Crystal  Space group  Case  Method  Remark  Result
aniline adsorbed on bare 4H-SiC(11-20)  -  0.93 intact molecules per nm²  r2SCAN+rVV10  -  shortest N-Si bond length between adsorbate and surface 1.98 Å; shortest C-Si bond length between adsorbate and surface 1.88 Å; minimum C–C bond length, adsorbate to surface 1.58 Å; largest change in carbon-carbon bond length on adsorption 0.206 Å; maximum change in C–N bond length upon adsorption 0.163 Å; maximum change in N–H bond length upon adsorption 0.031 Å
diamond cubic Si  Fd-3m  Au on Si's site next to In on Si's site, charge 0, spin 1, about C3v symmetry, nucleus: Si with 3 Si at 2.34 to 2.36 Å and 1 Au at 2.40 Å, 2.4 Å from the atom with the most spin, mean of 3 alike  r2SCAN on HSE06 geometries  the ground state is unsure  Voronoi atomic spin population ρ 0.226 electrons
isolated Au adatom on W(110) under 3% biaxial compressive strain  -  -  GGA-PBEsol  the same calculation in r2SCAN+rVV10 missed its lab check on metal adatoms  adatom binding energy relative to the free atom (negative = bound) -4.036 eV
substitutional Ga on the Ta site in amorphous Ir<sub>45</sub>Ta<sub>55</sub>  -  average over sites  PBEsol on r2SCAN geometries  not checked against measurements; a learned potential made the glass; only 2 sites gave a value; sites were chosen for an easy hop of the host's atom  E<sub>bind</sub> to an adjacent Ta vacancy (> 0 for attraction) -0.25 eV
Ge(111):H, one H on each top Ge atom, after substituting Cl for 0.8 H per nm²  -  reaction H(surface) + 1/2 Cl2(g) → Cl(surface) + 1/2 H2(g), simulation cell with a 1.25 nm² cross-section parallel to the surface  RPBE//r2SCAN+rVV10  r2SCAN+rVV10 missed its lab check on metals  average reaction energy from zero to this coverage -1.49 eV
reaction H<sub>2</sub>O* + Cl* → HCl* + OH* on Mo(110) precovered with 8.9 Cl per nm²  -  1.12 nm² of surface per periodic cell  r2SCAN+rVV10//rev-vdW-DF2  the same calculation in rev-vdW-DF2 missed its lab check on clean surfaces' barriers; the layer rearranges into a higher form than its reference, and a lower one may exist; it binds differently on the clean surface; the clean surface's value is doubtful  E<sub>TS</sub>(covered) − E<sub>TS</sub>(clean), both relative to the gas phase 1.24 eV
zinc selenide  -  iron-for-zinc substitution (FeZn), global-minimum configuration found for each charge state  DD-r2SCAN  not checked against measurements  one third of the trace of the isotropic elastic dipole tensor, Tr(P)/3, in the +1 charge state with the Fermi energy at the valence-band edge (positive if the defect expands the lattice) 1.7 eV
substitutional Be on the W site in amorphous W<sub>2</sub>C  -  average over sites  RPBE on r2SCAN geometries  not checked against measurements; a learned potential made the glass; sites were chosen for an easy hop of the host's atom  hopping barrier to a neighbouring vacant W site 0.34 eV
TaN(001)/amorphous Al<sub>2</sub>O<sub>3</sub>/TaN(001)  -  Al atom (bonded to 3 O at 1.74 to 2.04 Å and 1 N at 1.89 Å; 2.0 Å into the amorphous Al2O3 from the electrode's outer plane) in a stack  PBEsol ΔSCF on r2SCAN geometries  atoms' shifts narrowly missed their lab check; one small model of the interface; the stack has a lower, rebuilt form; the shift's zero is unsure by a few tenths of an eV; the frozen core made Al's shifts 12% off in test molecules  Al 2p BE shift (reference: mean peak position in amorphous Al<sub>2</sub>O<sub>3</sub>, 3–5.5 Å from the metal) -0.71 eV; Al 2p binding energy shift due to initial-state effects, relative to the mean over Al atoms in the amorphous Al<sub>2</sub>O<sub>3</sub> lying 3 to 5.5 Å from the metal -0.13 eV; total minus initial-state Al 2p core-level shift (both relative to the mean line in amorphous Al<sub>2</sub>O<sub>3</sub> at 3 to 5.5 Å from the metal) -0.58 eV
amorphous multicomponent oxide with In, Ga and Zn cations in a mole ratio of 1:3:6  -  Zn atom (bonded to 4 O; 3.69 Å from the defect) at an O vacancy holding one H (charge +1; as H on metal; the missing O was bonded to 1 In, 1 Ga and 2 Zn; nearest metals Zn at 1.9 Å, Zn at 2.0 Å, Ga at 2.4 Å, In at 2.4 Å and Zn at 2.9 Å)  r²SCAN  not checked against measurements; a learned potential made the glass; without the cell's charged background, about 0.2 eV higher per unit of positive charge; with the core hole its sign may differ  initial-state Zn 1s binding energy relative to the average for zinc in the defect-free film 0.23 eV; initial-state zinc 1s core-electron binding energy minus that of the same atom without the defect 0.25 eV
short-circuited metal-insulator-metal stack (metal: Pt(111), insulator: wurtzite Al<sub>0.67</sub>Sc<sub>0.33</sub>N(0001))  -  8 cation planes thick, ordered alloy with zigzag chains of the rarer cation, fcc Pt strained to fit the film, single domain, with 1/3 F added for each outermost cation at its top interface, at the top electrode  PBEsol with a finer k-mesh on r2SCAN+rVV10 geometries  the same calculation in r2SCAN+rVV10 missed its lab check; an interface reacted; includes any change in the interface's bonding  Φ<sub>n</sub>(P away from electrode) − Φ<sub>n</sub>(P toward electrode) 1.03 eV
gaseous Y(NH2)(OEt)2  -  name: amidodiethoxoyttrium  ωB97M-V//ωB97X-D3(BJ)  -  E(cation//cation) − E(cation//neutral) -0.75 eV; E(anion, optimized) − E(anion, neutral geometry) -0.18 eV
subsurface interstitial N under the Si-terminated MnP-type RhSi(011) surface  -  b < a < c, N adlayer at 5.1 nm⁻² (4/cell), most weakly held adatom, most stable subsurface site (≤ 2.15 Å), coadsorbed atoms left on the surface  rev-vdW-DF2  -  vibrational wavenumber of N in the frozen host (lowest of its three modes) 368 1/cm; second lowest of the three N normal-mode frequencies in a rigid host 572 1/cm; highest of the three N normal-mode frequencies in a rigid host 727 1/cm
hydroxylated wurtzite ZnO(0001), with 5.6 bridging OH per nm²  -  recoil ejection of OH from the surface, kick along the outward normal to the group OH as a whole, which has 3 O-Zn bonds to the surface and whose O lies 0.96 Å below the highest atom, 1.08 nm² cell at 0 K  r2SCAN molecular dynamics  not checked against measurements; not converged with the k-mesh; the threshold for a recoil of one of its atoms alone could be quite different  minimum recoil energy for ejection 4.30 eV; threshold recoil energy divided by the unrelaxed removal energy 1.00
bare AlN(10-10)  -  C atom (bonded to O and Co, and to N of the surface) of intact adsorbed CoCp(CO)2, coverage 1.08 per nm²  HSE06 ΔSCF on r2SCAN+rVV10 geometries  its lab check passed, but had no case like this; less sure, as electrons probably drifted into a level that the hole pulls down  C 1s core-level binding energy (CLBE, from the surface's pre-adsorption vacuum level, aligned to one measured peak) 292.38 eV
amorphous multicomponent oxide with In, Ga and Zn cations in a mole ratio of 1:3:2  -  Zn atom (bonded to 4 O; 3.44 Å from the defect) at an O vacancy holding two H (charge 0; as two H on metals; the missing O was bonded to 2 Ga and 2 Zn; nearest metals Zn at 1.9 Å, Ga at 2.0 Å, Ga at 2.1 Å, Zn at 2.4 Å and Zn at 3.4 Å)  r²SCAN  such values missed their lab check; a learned potential made the glass  nuclear quadrupole coupling constant C_Q of ⁶⁷Zn 27.2 MHz; η (EFG) 0.72
amorphous multicomponent oxide with In, Ga and Zn cations in a mole ratio of 2:1:3  -  Zn atom (bonded to 4 O; 3.56 Å from the defect) at interstitial H (charge -1; as a hydroxyl; nearest metals Zn at 2.5 Å, Zn at 2.6 Å, In at 2.8 Å, Ga at 3.0 Å and In at 3.2 Å)  HSE06 on r2SCAN geometries  such values missed their lab check; a learned potential made the glass; it may ionize in a larger cell; metals trap two of the electrons, and in HSE06 such forms are almost never as stable as charge +1; includes a lasting rearrangement of the glass; the sign means little, as η is near 1  nuclear quadrupole coupling constant C_Q of ⁶⁷Zn -12.2 MHz
Al<sub>3</sub>Ru<sub>2</sub>  I4/mmm  rhodium-for-ruthenium substitution (RhRu), chemical potentials bounded by the elemental phases or spontaneous vacancy formation, competing compounds not considered  optB86b-vdW on r2SCAN geometries  not checked against measurements  heat of solution of bulk rhodium at the Ru-rich limit -0.78 eV; heat of solution of bulk rhodium at the Al-rich limit -2.46 eV
hydroxyl-terminated hexagonal La<sub>2</sub>O<sub>3</sub>(0001) with a surface OH density of 10.0 nm⁻²  -  reaction O-H* + O-AlMe2* → (O)2AlMe* + CH4 (later ligand exchange; following O-H* + AlMe3 → O-AlMe2* + CH4; the grafted Al is bonded to one O and one OH of the surface), cell cross-section 1.20 nm² parallel to the surface  r2SCAN+rVV10  may be largely strain; other bonds change too  formed Al-O bond length in the final state (FS) 1.82 Å
initially bare diamond(100), with symmetric dimers (2×1), after adsorbing 11.9 HF per nm²  -  removal of one surface atom as CF2(g), simulation cell with a 1.01 nm² cross-section parallel to the surface  rev-vdW-DF2//r2SCAN+rVV10  not checked against measurements; an upper bound; r2SCAN+rVV10's magnetism here may be an artefact  lowest-energy removal cost among the sites examined, any ligands taken off the surface 8.28 eV
cubic SrTiO3  Pm-3m  Gd on Sr's site  DD-RSH-CAM  -  minimum Gd–O interatomic distance in charge state +1 2.45 Å; Δr(Gd) from the lattice site, q = +1 0.14 Å; minimum Gd–O interatomic distance in charge state 0 2.44 Å; Δr(Gd) from the lattice site, q = 0 0.18 Å
the aqueous cleavage of the Si-O bond of SiH(OSiH3)2-OSiH3 (a cluster model of hydrogen silsesquioxane) by HF2⁻  -  3 further explicit waters, etchant at 1 mol/L, a second alternative to the lowest path found, associative path  LC-ωPBE-D3(BJ)/SMD//B3LYP-D4  this method missed its lab check; rough, as a constrained structure stands in for a saddle  Gibbs free energy barrier at 25 °C (largest rise from the reactants or any preceding minimum) 61.9 kJ mol⁻¹
a-HfO<sub>2</sub> (6.7 OH/nm²)  -  gain peak (mostly the O-H stretch of OH bonded to two Hf) in the infrared difference spectrum (after less before, reacting groups only, field normal to the surface, 20 cm-1 line width) of the step O-H* + O-HfCl3* → (O)2HfCl2* + HCl (earlier: HfCl4 binds at O-H and loses Cl as HCl), cell covering 1.2 square nanometres  r2SCAN+rVV10  such values missed their lab check in r2SCAN+rVV10; one small patch, and a learned potential made the glass; the product may have lower forms  wave number (harmonic) 3780 1/cm
N-doped 2H-MoTe<sub>2</sub> (P63/mmc) with 1.56% of Te sites substituted (4.1×10²⁰ cm⁻³)  -  periodically doped bulk layered solid, neutral dopants, cell held at the pristine r2SCAN+rVV10 size and shape, no spin-orbit interaction  r2SCAN on r2SCAN+rVV10 geometries  not checked against measurements; its carriers are neither clearly free nor bound  energy of the K conduction-band valley above the conduction-band minimum (undoped host) 0.139 eV; change on doping in the energy of the conduction valley at K relative to the band edge -0.085 eV; K valley depth below the valence band maximum (undoped host) 0.071 eV